Calculated properties

Calculations on the recoil ejection of Br from the surface of hydroxylated monoclinic HfO2(001), with 7.6 bridging OH per nm², then modified (OH replaced by Br: 0.9 per nm²) (kick along the outward normal to the Br atom, which has 1 Br-Hf bond to the surface and is outermost, 1.06 nm² cell at 0 K) with r2SCAN molecular dynamics (remark: not checked against measurements) yield an outward kinetic energy left to the Br once it has escaped (estimated after a recoil of 6.083 eV) of 0.41 eV and an outward kinetic energy left to the Br once it has escaped (estimated after a recoil of 7.584 eV) of 1.90 eV.